Simulation summary

amorphous SiO2 with 4.1 OH per nm², etch step (*O)3SiF + HCl(g) + H2O(g) → (*O)2SiClF + *OH + H2O(g) (HCl breaking the Si-O back bond, with H2O as the proton's relay), at the Si that starts bonded to F at 1.58, O at 1.60, O at 1.61 and O at 1.63 Å, whose 1.63 Å bond breaks, 1.45 nm² cell
functional: HSE06-D3(BJ)//r²SCAN+rVV10 with a ωB97M-V cluster correction
remark: not checked against measurements; one patch of a glass that a learned potential made; one site of one small amorphous model; the reference surface relaxed to a lower form; the surface is metastable, as it has a lower form
total adsorption energy of the two co-adsorbed reactants (negative for exothermic adsorption): -0.85 eV
relative energy of the separated products (separated reactants = 0): -0.66 eV
reaction energy before product desorption (relative to isolated reactants): -1.41 eV
energy required to desorb the volatile reaction product: 0.75 eV

(111) surface of silicon with one H atop every top-layer Si atom, etch step (*Si)3SiH + HF(g) + H2O(g) → (*Si)2SiHF + *SiH + H2O(g) (HF breaking the Si-Si back bond, with H2O as the proton's relay), 1.15 nm² cell
functional: HSE06-D3(BJ)//r²SCAN+rVV10
remark: not checked against measurements
total adsorption energy of both molecules before reaction, negative if bound: -0.63 eV
ΔEr from isolated reactants to desorbed products: -0.13 eV
ΔE from separated reactants to adsorbed products, prior to desorption: -0.33 eV
desorption energy of the gaseous reaction product: 0.20 eV

amorphous Si3N4 with 4.3 NH2 and 4.3 NH per nm², etch step (*N)3SiF + HF(g) + NH3(g) → (*N)2SiF2 + *NH + NH3(g) (HF breaking the Si-N back bond, with NH3 as the proton's relay), at the Si that starts bonded to F at 1.60, N at 1.73, N at 1.76 and N at 1.78 Å, whose 1.73 Å bond breaks, 1.16 nm² cell
functional: rev-vdW-DF2//r²SCAN+rVV10
remark: not checked against measurements; one patch of a glass that a learned potential made; one site of one small amorphous model; the surface is metastable, as it has a lower form
total adsorption energy of the two co-adsorbed reactants (negative for exothermic adsorption): -1.50 eV
ΔE_rxn (separated reactants → separated products, best site found): -1.84 eV